First-principles data

With TASK on r²SCAN geometries, we obtain for SiC (polytype 3C, space group F-43m, dopant Mn, C-site dopant occupancy 3.12%, concentration 1.5×10²¹ cm⁻³) (dopants neutral and periodically arranged, cell fixed at undoped r2SCAN, Wyckoff site symmetry m, no SOC) (remark: not checked against measurements; another form is close in energy, and other methods may prefer it) a calculated mean energy of the third-lowest minority-spin impurity band in the gap (above the valence band edge) of 1.86 eV, a calculated bottom of the third-lowest minority-spin impurity band in the gap (above the valence band edge) of 1.67 eV, a calculated top of the third-lowest minority-spin impurity band in the gap (above the valence band edge) of 1.98 eV, a filling of the third-lowest minority-spin impurity band in the gap of 100 %, a share on Mn of the third-lowest minority-spin impurity band in the gap of 67 % and a share on Mn's neighbors of the third-lowest minority-spin impurity band in the gap of 7.0 %.

Calculations on 4H-SiC (P63mc) with Cd on 2.78% of the Si sites (1.3×10²¹ cm⁻³) (periodic array of neutral dopants, site beside 4 C (hexagonal), at the undoped r2SCAN lattice, site symmetry 3m, no spin-orbit coupling) with DFT (r2SCAN) (remark: not checked against measurements; another form is close in energy, and other methods may prefer it; the valence band edge is ill-defined) yield a calculated mean energy of the third-lowest minority-spin impurity band in the gap (above the valence band edge) of 0.840 eV, a calculated bottom of the third-lowest minority-spin impurity band in the gap (above the valence band edge) of 0.60 eV, a calculated top of the third-lowest minority-spin impurity band in the gap (above the valence band edge) of 1.02 eV, a filling of the third-lowest minority-spin impurity band in the gap of 0.0 %, a share on Cd of the third-lowest minority-spin impurity band in the gap of 19 % and a share on Cd's neighbors of the third-lowest minority-spin impurity band in the gap of 41 %.